First-principles data

ωB97M-V/C-PCM//B3LYP-D4 run on cleavage of the Si–O bond by H3PO4 in water for the Si(OH)3-OSiH3 cluster model of SiO2, with 2 extra explicit water molecules and 1 M etchant, via an associative route (remark: this method missed its lab check; the change with temperature is unreliable) finished: log10 of the pseudo-first-order Eyring rate constant per bond in s⁻¹ at 80 °C and 1 mol/L etchant = 0.7, log10 of the pseudo-first-order Eyring rate constant per bond in s⁻¹ at 160 °C and 1 mol/L etchant = 1.0
PBEsol on r²SCAN geometries run on rhodium aluminide (RhAl) (space group Pm-3m, cubic), Fe diffusion via vacancies, substituting for Al, as a complex with a vacant Al site (remark: the same calculation in r2SCAN missed its lab check) finished: diffusion activation energy at constant vacancy concentration = 2.71 eV
HSE run on α-aluminium oxide, Cr_Al, charge +2, spin 1/2, about C1 symmetry, nucleus: Cr with 6 O at 1.68 to 1.98 Å, part of the defect and with the most spin (remark: transition-metal guests' couplings missed their lab check; the orbital term is left out, and may be large) finished: ⁵³Cr isotropic hyperfine parameter a = 28.7 MHz, b(⁵³Cr) (hyperfine convention A∥ = a_iso + 2b) = 26.1 MHz
LDA run on Sr/Ge co-doped zinc-blende GaN (8.33% Sr and 8.33% Ge, as fractions of cation sites), zero pressure, one Ga40Sr4Ge4N48 SQS (remark: not checked against measurements) finished: energy relative to the wurtzite-type (B4) structure = 1.4 meV per formula unit
TASK run on Ga vacancy near the interface of amorphous SiO2 on amorphous InGaZnO4, z = 2.6 Å into amorphous InGaZnO4, with z = 0 at interface 1 (remark: one site in one model; a metastable level in HSE06; the glass itself may hold the carrier; includes a wider rearrangement of the stack; the same calculation in HSE06 missed its lab check) finished: trap energy E_T − E_V for the 0/-1 transition, with respect to the a-InGaZnO4 valence band = 0.12 eV, trap energy E_T − E_V for the -1/-2 transition, with respect to the a-InGaZnO4 valence band = 0.70 eV, trap energy E_T − E_V for the -2/-3 transition, with respect to the a-InGaZnO4 valence band = 0.51 eV
HSE06 on r²SCAN geometries run on amorphous InZnO_x (In/Zn = 1/2), O atom (bonded to 4 In at 2.15 to 2.30 Å), defect-free quenched configuration #4 (remark: such values missed their lab check; a learned potential made the glass; the sign means little, as η is near 1) finished: C_Q(¹⁷O) = -2.00 MHz
LAK with a full core hole on r²SCAN geometries run on amorphous In-Ga-Zn oxide (In:Ga:Zn = 2:1:3), O atom (neighbours Ga at 1.90 Å (which has 4 O), Zn at 2.04 Å (4 O), Zn at 2.19 Å (4 O), In at 2.21 Å (5 O); 2.19 Å from the defect) at an O vacancy (charge 0; the missing O was bonded to 3 In and 1 Zn; nearest metals In at 2.2 Å, In at 2.3 Å, Zn at 2.4 Å, Zn at 3.2 Å and Zn at 3.2 Å), 1 eV broadening, energy scale calibrated to ZnO's measured peak (remark: not checked against measurements; a learned potential made the glass; it may ionize in a larger cell; includes a lasting rearrangement of the glass) finished: peak absorption cross section at the oxygen K edge (1st peak out of 2) = 1.17 Mb, O K-edge XAS peak cross-section (peak 2 of 2) = 0.40 Mb
r²SCAN+rVV10 run on Si(111) slab with Br surface coverage of 10.4 atoms per square nanometre, built from the bare (2×2) surface with adatoms and rest atoms, reaction HBr(g) → Br(surface) + 1/2 H2(g), surface unit cell of 1.53 nm² (remark: this method missed its lab check on metals; a rebuilt layer, which a real surface needn't reach) finished: mean energy change of the reaction on going from zero to this coverage = -1.53 eV
ωB97X-D3(BJ) run on gas-phase protolysis YCp3 + HCl → YCp2Cl + CpH finished: Y–C bond distance (reacting bond, first reactant) = 2.64 Å, Mayer bond order in reactant 1 of the Y–C bond involved in the reaction = 1.49, first reactant's Hirshfeld charge on yttrium = 0.56 e, reacting H-Cl bond distance in reactant 2 = 1.28 Å, Mayer's bond order for the reacting hydrogen-chlorine bond in the second-listed reactant = 0.99
r²SCAN run on non-crystalline In–Ga–Zn oxide with [In]:[Ga]:[Zn] = 2:1:1, O atom (bonded to 3 In and 1 Ga; to 3 In, 1 Ga and 1 Zn without the defect; 3.53 Å from the defect) at an O vacancy holding two H (charge +2; as one H on metal and a hydroxyl; the missing O was bonded to 1 In, 2 Ga and 1 Zn; nearest metals Ga at 1.7 Å, Zn at 2.0 Å, In at 2.2 Å, Ga at 2.9 Å and In at 3.8 Å) (remark: such values missed their lab check; a learned potential made the glass) finished: C_Q(¹⁷O) = 2.19 MHz, quadrupole asymmetry parameter η = 0.37
B3LYP-D4/C-PCM with no outer waters run on aqueous [Ru(H2PO4)(OH)3(H2O)2] complex, octahedral, triplet, ligand bound by 1 phosphoryl O, protonated at phosphoryl O ×2; ligand, in any protonation state: phosphate finished: maximum harmonic vibrational wavenumber = 3795 cm-1
r²SCAN run on copper (Cu) (space group Fm-3m, cubic), (111) cleavage through a layer of substitutional In on Cu sites, In coverage 6.03 atoms nm⁻² or 1 per 3 primitive 1×1 cells, no net cell charge, cleavage through a 2.06 Å interlayer gap, In on the relaxed free surface after separation finished: WF (of the face with In) = 4.24 eV
DD-PBE0 run on interstitial O in amorphous Ga2O3, at a site where it rests at charge 0 as a peroxide ion, with O bonded to Ga at 1.93 Å, Ga at 1.95 Å, and O bonded to Ga at 1.93 Å (remark: a learned potential made the glass; not checked against measurements, and a related check on crystals missed; a single hole may be bound too weakly; one site in one model; includes a lasting rearrangement of the glass) finished: (0/-) defect level below the bottom of the conduction band = 1.84 eV, (-/2-) defect level below the bottom of the conduction band = 2.50 eV, (-/2-) defect level above the top of the valence band = 2.47 eV
HISS run on rutile (titania), Pt_Ti, spin-polarized, total moment 0 μB at charge state 0 and 1 μB at charge state -1 (remark: depends on the cell's size; the host also self-traps holes; from an extrapolated curve; such barriers missed their lab check, and real ones can be far lower) finished: hole capture barrier from Marcus theory (initial charge state -1) = 1.69 eV
r²SCAN+rVV10 run on amorphous La2Si2O7, reaction La-O + H2 → La-H + H-O of one molecule with one La-O bond, at one 2.43 Å bond picked as typical, with the attacked La bonded to 8 O, and the leaving O to 1 Si and 2 La at angles of 108° and 157° to the bond, with the molecule beside it, before it reacts (remark: a learned potential made the glass) finished: distance between the attacked La and the leaving O = 2.45 Å, separation between the La under attack and the incoming molecule's attacking H = 3.38 Å, H–H separation between the attacking and transferring atoms of the molecule = 0.74 Å, d(O_leaving–H_transferred) = 2.87 Å
rev-vdW-DF2 on r²SCAN+rVV10 geometries run on system of one B atom and a single unsupported 1H-WSe2 sheet without defects (remark: r2SCAN+rVV10 missed the one such barrier measured; bonds of the sheet break open; a lower site may be missing; the top is no saddle, but the path's highest minimum; a trap on the path costs more to leave; only between two bound sites, not for getting free; partly strain, at r2SCAN+rVV10's lattice constant) finished: penetration barrier through the sheet from the landing site = 0.00 eV
HISS run on O interstitial near the Ge(001) interface with HfO2, 1.1 Å into the Ge from interface 1, the upper (001) face of Ge against HfO2, bonded to 2 Ge at charge +2, bonded to 1 Ge + 1 Hf at charge -2 (remark: one site in one model; shallow levels aren't counted; includes a wider rearrangement of the stack) finished: equilibrium trap charge state with E_F at E_v of Ge = 2 e, most stable charge state for a Fermi level at the Ge conduction-band edge = 0.00 e
r²SCAN run on monoclinic ZrO2 (space group P21/c), Ge on Zr's site next to Hf on Zr's site, charge -2 (remark: such values missed their lab check) finished: initial-state O 1s core-level binding energy shift relative to the pristine crystal for an atom 3.3 Å from the defect center = -0.24 eV, initial-state O 1s core-level binding energy shift relative to the pristine crystal for an atom 3.5 Å from the defect center = -0.80 eV, initial-state O 1s core-level binding energy shift relative to the pristine crystal for an atom 3.7 Å from the defect center = -0.24 eV, initial-state O 1s core-level binding energy shift relative to the pristine crystal for an atom 3.8 Å from the defect center = -0.78 eV, initial-state O 1s core-level binding energy shift relative to the pristine crystal for an atom 4.2 Å from the defect center = -0.79 eV, initial-state O 1s core-level binding energy shift relative to the pristine crystal for an atom 5.9 Å from the defect center = -0.46 eV
HSE run on interstitial H near the interface of Si3N4 on Si(111), 2.4 Å into the Si from interface 2, bonded to 1 Si at charge +1, bonded to 1 Si at charge -1 (remark: one site in one model; one charge is only metastable; this method missed its lab check; includes rebonding) finished: ΔQ (+1/-1) = 6.4 amu^½ Å
LAK on r²SCAN geometries run on amorphous GaZnO_x (Ga/Zn = 1/2), O atom (bonded to 4 Zn; 3.83 Å from the defect) at an O vacancy with one H 3.8 Å away (charge -1; as H on metal; the missing O was bonded to 2 Ga and 1 Zn; the metals nearest to the vacant site are Zn at 1.7 Å, Ga at 1.8 Å, Zn at 2.1 Å, Zn at 2.4 Å and Zn at 2.8 Å) (remark: such values missed their lab check; a learned potential made the glass; metals trap two of the electrons, and in HSE06 such forms are almost never as stable as charge +1) finished: C_Q(¹⁷O) = 2.45 MHz
RPBE on rescaled r²SCAN geometries run on metallic rhodium (Rh) (space group Fm-3m, cubic), freestanding 1.21-nm-thick (110)-oriented thin film, slab of 9 atomic layers, ordered N adlayer (9.8 atoms/nm²) on the top surface (remark: this method missed its lab check on elements' work functions) finished: mean work function φ (upper and lower surfaces) = 4.70 eV
LAK on r²SCAN geometries run on amorphous In-Ga-Zn oxide (In:Ga:Zn = 10:1:1), In atom (with a share of the trapped electrons; neighbours O at 2.09, 2.16, 2.33 and 2.50 Å; nearest metal In at 2.88 Å; 5.89 Å from the defect) at interstitial H (charge -1; as a hydroxyl; nearest metals In at 2.4 Å, In at 2.7 Å, In at 2.8 Å, Ga at 2.9 Å and In at 3.4 Å) (remark: such values missed their lab check, which had only other elements; a learned potential made the glass; the structure isn't a minimum in HSE06; it may ionize in a larger cell; metals trap two of the electrons, and in HSE06 such forms are almost never as stable as charge +1; includes a lasting rearrangement of the glass; the sign means little, as η is near 1) finished: ¹¹⁵In quadrupolar coupling constant C_Q = 329 MHz, quadrupole asymmetry parameter η = 0.96
rev-vdW-DF2 run on Sc(cyclo[C(CH2)CHCHCHCH])(MeCp) adsorbed on Sc/Si-terminated ScSi(010) (axes c < a < b) finished: Sc–H bond distance in the adsorbate = 2.13 Å
HSE run on monoclinic hafnium dioxide (space group P21/c, monoclinic), Al_Hf–Y_Hf, charge -1, spin 1/2, about C1 symmetry, nucleus: O with 3 Hf at 2.10 to 2.15 Å and 1 O at 2.17 Å, 2.17 Å from the atom with the most spin (remark: this charge is never the stable one) finished: a_iso(¹⁷O) = -71.8 MHz, ¹⁷O anisotropic HFCC A_aniso (A∥ = A_iso + 2A_aniso) = -70.9 MHz, ¹⁷O NQCC = -6.06 MHz, η = 0.25, spin density integrated over the atom's Voronoi cell = 0.429 electrons, site-projected net spin of s character (PAW sphere) = 0.012 electrons